PBE+D3 run on niobium dioxide chloride (NbO2Cl) in Pnma finished: formation energy = -2.3 eV/atom
r²SCAN run on Ru2Ca2Si in Immm finished: density ρ = 5.19 g/cm3, energy above the convex hull of competing phases = 106 meV/atom, cohesion energy = 4.61 eV/atom, DOS at the Fermi level = 0.39 per eV per atom
r2SCAN+rVV10 run on MoO5Se in P21/m finished: density ρ = 4.29 g/cm3, energy above the convex hull of competing phases = 19 meV/atom, cohesion energy = 4.78 eV/atom
r²SCAN run on CdBe4Pd in F-43m finished: resistivity ρ at 300 K = 9 μΩ·cm
r²SCAN run on GaInCdTe4 in I-4 finished: electronic contribution to the dielectric constant = 8.74
r2SCAN+rVV10 run on Ba3GeBr2 in Immm finished: density ρ = 4.64 g/cm3, energy above the convex hull of competing phases = -12 meV/atom, cohesion energy = 3.90 eV/atom, DOS at the Fermi level = 0.10 per eV per atom
PBEsol run on Ti2KN3 in P-3m1 finished: electronic contribution to the dielectric constant = 10.91, lowest optical phonon frequency at Γ = 111 cm^-1, highest zone-centre vibrational frequency including the LO shift = 669 cm^-1, mean polar phonon frequency = 204 cm^-1
phonons at Γ and the response to a field (r2SCAN) run on defect chalcopyrite ZnGa2S4 in I-4, temperature: 300, bands: hse06, carriers: holes, doping: 19 finished: εs (AMSET input) = 8.6, effective polar optical phonon energy ħω_po = 39 meV
HSE06 run on NbSeI in F-43m finished: computed bandgap energy = 1.0 eV
r²SCAN run on Ti2B2C in P63/mmc finished: resistivity ρ at 300 K = 9 μΩ·cm
r²SCAN run on CaYCo4B4 in P4/mmm finished: total magnetic moment per atom = 0.0 Bohr magnetons per atom
HSE06 run on Ba2CaO2I2 in I4/mmm finished: computed bandgap energy = 4.4 eV
Boltzmann equation in PET-MAD (on a structure that the potential relaxed and DFT didn't) run on MgGeO2F2 in Cmmm, temperature: 300 finished: Tr(κL)/3 at 300 K (BTE, ML interatomic potential) = 27.40 W/mK, BTE-calculated κ_latt in the direction of easiest heat flow at 300 K (ML interatomic potential) = 48.40 W/mK, LTC in the most thermally resistive direction at 300 K from the phonon Boltzmann equation with MLIP force constants = 15.2 W/mK, κL anisotropy (max/min) at 300 K from the phonon BTE with an ML potential = 3.18, direction-averaged LTC in the isotopically pure limit at 300 K (MLP-based phonon BTE) = 28.40 W/mK, mean relative phonon linewidth at 300 K (BTE, machine-learning potential) = 1.1 %
r2SCAN+rVV10 run on Al2Mo3Ti3 in R32 finished: largest local moment = 0.15 μB, spontaneous magnetization = 0.05 T, magnitude of the spin polarization at the Fermi level = 14 %, energy by which FM order is favored over the best competing order = 7 meV per magnetic atom
r2SCAN, Reuss's bound at 300 K run on GaPdDy in Pnma finished: BR (300 K, r2SCAN) = 98.3 GPa
r²SCAN run on CsI3 in Pnma finished: density ρ = 4.27 g/cm3, cohesion energy = 2.07 eV/atom [measured: density = 4.47 g/cm³ (orthorhombic, 298 K)]